AuPb$_8$Pd in #21 by DFT (PBEsol) -> mean separation ⟨d⟩ between palladium and its 8 closest neighbors 2.882 Å